At the HSE06 level, Zn_Hf point defect close to the interface of amorphous HfO2 on amorphous InGa3Zn2O8 (interface 2, depth 1.3 Å into a-HfO2, 6 oxygen neighbors) (remark: one site in one model; not converged with the cell's size; this method missed its lab check) shows a U_eff = E(q+1) + E(q−1) − 2E(q) at q = -1 of 0.08 eV. According to r2SCAN, interstitial hydrogen near the interface between amorphous Al2O3 and bixbyite In2O3(001) (site in a-Al2O3 at 1.2 Å from interface no. 1, bound to 1 O in the +1 state and to 2 In in the -1 state) (remark: one site in one model; its depth differs with its charge; the same calculation in HSE06 missed its lab check) has a U_eff = E(q+1) + E(q−1) − 2E(q) at q = 0 of -3.79 eV.